HSE06 on r2SCAN geometries predicts that an O atom (bonded to 2 In, 1 Ga and 1 Zn; 3.31 Å from the defect) at an O vacancy holding one H (charge +1; as H on metal; the missing O was bonded to 2 In and 2 Zn; nearest metals In at 2.1 Å, In at 2.3 Å, Zn at 2.5 Å, Zn at 3.1 Å and In at 3.7 Å) in amorphous In-Ga-Zn-O (In:Ga:Zn = 2:1:2) (remark: such values missed their lab check; a learned potential made the glass) has a C_Q(¹⁷O) of -1.52 MHz. rev-vdW-DF2 predicts that an adatom of O on free-standing monolayer ZrNCl (β) (remark: the same atoms are lower as another defect; such values missed their lab check) has a transition level (-2/0) above Ev of 2.04 eV, a transition level (-2/0) below Ec of -0.12 eV and a CTL (0/-2) w.r.t. vacuum of -4.84 eV. PBE0-D3(BJ)/SMD//B3LYP-D4 predicts that HF + SiH₂(NH₂)(NHSiH₃) → SiH₂F(NH₂) + SiH₃(NH₂) (in water) (un-ionized molecules at 1 M in pure water, without explicit solvation) (remark: checked against only a few measurements; the continuum hydrates HF too weakly) has a free energy of reaction ΔGr (T = 25 °C) of -74.0 kJ mol⁻¹. TASK predicts that B2 AuZn (Pm-3m) (remark: not checked against measurements; the lattice has imaginary phonons at 295 K in one or more functionals) has a G/A (ballistic) across (001) of 0.904 ×10¹⁵ S/m², a G/A (ballistic) across (110) of 0.889 ×10¹⁵ S/m², a G/A (ballistic) across (111) of 0.925 ×10¹⁵ S/m² and an average Sharvin conductance per unit area over all plane orientations of 0.901 ×10¹⁵ S/m². harmonic transition-state theory on optB88-vdW//rev-vdW-DF2 gives AlH* → Al* + H* on Al-terminated Al₃Ti(110) (remark: the same calculation in rev-vdW-DF2 missed its lab check on barriers) a log10 k_fwd (s⁻¹) at 200 °C of 6.4, a log10 k_fwd (s⁻¹) at 300 °C of 7.5, a log10 k_fwd (s⁻¹) at 400 °C of 8.3 and a log10 of the reverse reaction rate per site in s⁻¹ at unit coverages and 300 °C of 8.6. rev-vdW-DF2//r2SCAN+rVV10 gives AlCl₃ adsorbed on GaN(0001), Cl-terminated at θ = 3/4 with respect to top Ga (intact molecule, surface coverage 0.95 nm^-2) (remark: not checked against measurements; the slab has an unscreened polarization field; counts from the monomer, though the vapour can be largely dimers) a binding energy to the surface (negative if bound) of -0.49 eV. RPBE//rev-vdW-DF2 gives adsorbed CH₃CH₂I on W(110) (remark: the same calculation in rev-vdW-DF2 missed its lab check on binding energies) a harmonic Gibbs free energy of adsorption at 10 Pa and 200 °C of 0.69 eV, a harmonic Gibbs free energy of adsorption at 10 Pa and 300 °C of 0.93 eV and a harmonic Gibbs free energy of adsorption at 10 Pa and 400 °C of 1.17 eV. RPBE gives symmetric [1-100] tilt GB on the (11-24) plane in hcp Hf (remark: not checked against measurements; a lower structure may exist; the work of separation may be too high; may not be converged; may depend on the cell's size; the boundary is a wide layer) a work of separation per unit area of 3.19 J m⁻². rev-vdW-DF2 predicts that CCCC adsorbed on Al-terminated θ-CuAl2(001) (remark: this method missed its lab check) has a formation energy with CH₄(g) and H₂(g) as reference states of 7.26 eV. harmonic transition-state theory on r2SCAN+rVV10//rev-vdW-DF2 gives bond cleavage in SiClCH₃* to yield CH₃* and SiCl* on the Si-terminated TiSi(210) slab (bulk cell with b < c < a) (remark: the same calculation in rev-vdW-DF2 missed its lab check on barriers) a log10 k_fwd (s⁻¹) at 200 °C of -1.8, a log10 k_fwd (s⁻¹) at 300 °C of 0.8, a log10 k_fwd (s⁻¹) at 400 °C of 2.6 and a log10 of the reverse reaction rate per site in s⁻¹ at unit coverages and 300 °C of 8.3. HSE06 on r2SCAN+rVV10 geometries gives the anatase polymorph of TiO₂ doped substitutionally with 1 N (for O) and interstitially with 1 H per 8 formula units (stress-free Cm structure, most stable atomic arrangement found) (remark: not checked against measurements) a theoretical bandgap of 3.4 eV. PBEsol predicts that monoclinic (P21/c) HfO2 with La on 6.25% of the cation sites and Nb on 6.25% of the cation sites (stress-free, one quasi-random Hf28La2Nb2O64 cell) (remark: not checked against measurements) has a one third of the trace of the optical dielectric tensor of 5.09. ωB97M-V//r2SCAN+rVV10 gives the reaction In(CH3)3(g) → In(CH3)2* + CH3* (dissociative adsorption; In(CH3)2 goes to the N atom and CH3 to the Al atom) at two top atoms that surface each other across a trough (bare Al and bare N) on clean AlN (10-10) (in-plane supercell area 1.23 nm²) (remark: not checked against measurements) an adsorption energy prior to reaction, negative for binding of -2.37 eV and a reaction energy from separated reactants to product of -2.60 eV. r2SCAN+rVV10 gives the reaction O-[C5H13O2Si]* + Hf(NMe2)4 → O-Hf(NMe2)3* + [C5H13O2Si]NMe2* (Hf(NMe2)4 = tetrakis(dimethylamido)hafnium) at a full inhibitor layer of trimethoxy(propyl)silane (bound by Si(nPr)(OMe)3 + H* → SiC5H13O2* + CH4O; 2.3 per nm²), less one molecule per cell, on hydroxylated monoclinic ZrO2(-111), with 4.5 bridging OH per nm² (1.33 nm² cell) (remark: not checked against measurements; from a constrained structure, not a true saddle; the true top may be higher) an apparent barrier (transition state vs. separated reactants) of 0.37 eV and an Ea from the adsorbed state of 2.74 eV. B2GP-PLYP-D3(BJ)//ωB97X-D3(BJ) gives the gas-phase dissociative ionization e⁻ + EtCOOH → CH3CHC(O)OH⁺ + H + 2 e⁻ (parent molecule: propionic acid) (remark: this method's mean absolute error is over its lab check's limit) a thermochemical onset at 0 K of 12.37 eV. r2SCAN-D4/SMD//B3LYP-D4 gives the reaction in which aqueous acid, as H₃O⁺, hydrolyzes the Ti–N bond of a Ti(OH)₃-NHTi(OH)₃ cluster mimicking an oxidized titanium nitride surface (3 additional explicit water molecules, 1 M etchant, hydrolysis) (remark: this method missed its lab check; the change with temperature is unreliable; the metal has fewer neighbors than in many solids, so may react far more easily than its film; the metal may hold too few waters; ωB97M-V's barriers on metals are below measured ones; forms with a further bridge, which can be much lower, were left out) a decadic logarithm of the Eyring–Polanyi rate per bond in s⁻¹ at 80 °C with etchant at 1 mol dm⁻³ of 8.7 and a decadic logarithm of the Eyring–Polanyi rate per bond in s⁻¹ at 160 °C with etchant at 1 mol dm⁻³ of 9.9.